ErMn2Si2 (I4/mmm, #139)
functional: r2SCAN
density: 7.14 g/cm³
energy above competing phases: -56 meV/atom
states at Fermi level: 0.37 per eV per atom

Ni3PdSb3 (P63/mmc, #194)
functional: r2SCAN+rVV10
density: 9.20 g/cm³
energy above competing phases: 242 meV/atom
cohesive energy: 3.99 eV/atom
states at Fermi level: 0.58 per eV per atom